Q: What does HSE06 on r2SCAN geometries give for an O atom (bonded to 2 In and 1 Ga; 3.95 Å from the defect) at an O vacancy (charge 0; the missing O was bonded to 3 In and 1 Zn; nearest metals In at 1.7 Å, Zn at 2.0 Å, In at 2.5 Å, In at 2.9 Å and In at 2.9 Å) in a-InGaZnO4 (low density, 5.53 g/cc) (remark: such values missed their lab check; a learned potential made the glass)?
A: The NQCC C_Q for ¹⁷O is 5.29 MHz.